{"formula": "Bi2GaAsTe6", "sg": "R3, rhombohedral", "case": "temperature: 300", "xc": "Boltzmann equation in r²SCAN+rVV10", "average κ_L at room temperature (BTE, r2SCAN) [W/mK]": 1.51, "lowest directional κ_L at room temperature (r2SCAN, phonon BTE) [W/mK]": 0.60, "ratio of largest to smallest principal lattice thermal conductivity at room temperature from the phonon Boltzmann equation at the r²SCAN level": 3.27, "⟨Γ/ω⟩ (phonon BTE, r2SCAN, 300 K) [%]": 1.72, "coherence fraction κ_C/(κ_P + κ_C) at room temperature from r2SCAN BTE calculations [%]": 4.08}